Simulation summary

SnGe2 (space group Imma), (001) surface, 9.0 Å film, hydrogen-capped; r2SCAN; slab thickness between the outermost non-H nuclei: 7.898 Å; d_min (non-H atoms only): 2.460 Å
SnGeSi (space group Imma), (010) surface, 6.3 Å film, hydrogen-capped; r2SCAN; slab thickness between the outermost non-H nuclei: 4.134 Å; d_min (non-H atoms only): 2.436 Å